Relaxed structures from a DFT study of the etch step (*Ge)GeH3 → *GeH + GeH2(g) (GeH2 leaving) on Ge(111), with one H on each top Ge atom

They can include metastable forms, forms that only their symmetry keeps from distorting, and reference structures, such as a clean host or a free molecule. Many lattices were held, and may come from another functional. Learned potentials proposed many of the starting structures, and made any amorphous part.

A slab (55 Ge and 20 H atoms), relaxed in r2SCAN+rVV10 with the first 27 atoms held:
75
Lattice="11.9997 0 0 -5.9999 10.3921 0 0 0 25" pbc="T T F"
H 0 0 6
H 4 0 6
H 8 0 6
H -2 3.464 6
H 2 3.464 6
H 6 3.464 6
H -4 6.928 6
H 0 6.928 6
H 4 6.928 6
Ge 0 0 7.541
Ge 4 0 7.541
Ge 8 0 7.541
Ge -2 3.464 7.541
Ge 2 3.464 7.541
Ge 6 3.464 7.541
Ge -4 6.928 7.541
Ge 0 6.928 7.541
Ge 4 6.928 7.541
Ge 0 2.309 8.358
Ge 4 2.309 8.358
Ge 8 2.309 8.358
Ge -2 5.773 8.358
Ge 2 5.773 8.358
Ge 6 5.773 8.358
Ge -4 9.237 8.358
Ge 0 9.237 8.358
Ge 4 9.237 8.358
Ge 0.001 2.308 10.797
Ge 4 2.307 10.795
Ge 8.001 2.307 10.797
Ge -1.999 5.773 10.797
Ge 2.001 5.773 10.795
Ge 6.001 5.772 10.795
Ge -4 9.236 10.796
Ge -0.002 9.235 10.798
Ge 3.999 9.235 10.796
Ge 2.002 1.152 11.618
Ge 6.001 1.152 11.617
Ge 10.002 1.151 11.617
Ge 0.003 4.617 11.616
Ge 4.002 4.616 11.61
Ge 8.001 4.617 11.616
Ge -2.001 8.08 11.622
Ge 2 8.081 11.615
Ge 6.001 8.081 11.612
Ge 2.001 1.156 14.063
Ge 6.002 1.152 14.06
Ge 10.001 1.153 14.06
Ge 0.003 4.617 14.059
Ge 4.005 4.622 14.052
Ge 8.002 4.618 14.06
Ge -1.999 8.081 14.068
Ge 2.008 8.075 14.06
Ge 6.002 8.083 14.057
Ge 0.002 -0.001 14.848
Ge 4.002 0 14.847
Ge -1.996 3.462 14.843
Ge 2.007 3.468 14.844
Ge 6.004 3.461 14.844
Ge 0.005 6.924 14.847
Ge 7.999 6.925 14.85
Ge 2.004 10.386 14.844
Ge 4.011 6.925 14.858
H 4.008 0 16.398
H -1.993 3.46 16.393
H 2.011 3.475 16.395
H 6.007 3.454 16.394
H 0.006 6.919 16.397
H 7.997 6.922 16.401
H -5.993 10.391 16.399
H 2.006 10.385 16.395
Ge 4.046 6.917 17.282
H 4.506 5.552 17.79
H 2.651 7.209 17.837
H 5.014 7.979 17.801

A slab (55 Ge and 20 H atoms), relaxed in r2SCAN+rVV10 with the first 27 atoms held:
75
Lattice="11.9997 0 0 -5.9999 10.3921 0 0 0 25" pbc="T T F"
H 0 0 6
H 4 0 6
H 8 0 6
H -2 3.464 6
H 2 3.464 6
H 6 3.464 6
H -4 6.928 6
H 0 6.928 6
H 4 6.928 6
Ge 0 0 7.541
Ge 4 0 7.541
Ge 8 0 7.541
Ge -2 3.464 7.541
Ge 2 3.464 7.541
Ge 6 3.464 7.541
Ge -4 6.928 7.541
Ge 0 6.928 7.541
Ge 4 6.928 7.541
Ge 0 2.309 8.358
Ge 4 2.309 8.358
Ge 8 2.309 8.358
Ge -2 5.773 8.358
Ge 2 5.773 8.358
Ge 6 5.773 8.358
Ge -4 9.237 8.358
Ge 0 9.237 8.358
Ge 4 9.237 8.358
Ge 0 2.31 10.797
Ge 3.999 2.312 10.797
Ge 8 2.312 10.798
Ge -2.003 5.772 10.798
Ge 1.999 5.772 10.796
Ge 5.999 5.775 10.803
Ge -3.999 9.24 10.795
Ge -0.004 9.239 10.79
Ge 4.002 9.24 10.796
Ge 2.001 1.156 11.618
Ge 6.001 1.154 11.61
Ge 10.001 1.156 11.619
Ge -0.001 4.618 11.617
Ge 3.999 4.621 11.626
Ge 7.998 4.619 11.628
Ge -1.998 8.083 11.611
Ge 1.999 8.084 11.596
Ge 6.003 8.086 11.622
Ge 6.002 1.159 14.048
Ge 1.994 8.089 14.035
Ge 2.007 1.161 14.062
Ge 9.999 1.157 14.062
Ge -0.002 4.621 14.06
Ge 4.002 4.596 14.082
Ge 7.998 4.625 14.077
Ge -1.993 8.086 14.051
Ge 6.04 8.112 14.076
Ge 4.009 0.001 14.841
Ge 8 0 14.839
Ge -1.999 3.465 14.85
Ge 0.006 6.93 14.841
Ge 4.029 6.932 14.796
Ge 0.005 0.025 14.863
Ge 1.991 3.465 14.862
Ge 6.012 3.453 14.87
Ge -3.974 6.931 14.869
H 0.012 0.026 16.411
H 6.024 3.398 16.414
H -1.986 3.459 16.4
H 1.987 3.456 16.41
H -3.915 6.95 16.413
H 0.018 6.936 16.39
H 3.53 7.251 16.378
H -1.985 10.39 16.39
H 1.998 10.38 16.389
Ge 4.844 6.434 17.293
H 3.553 5.812 17.943
H 4.747 7.84 17.991
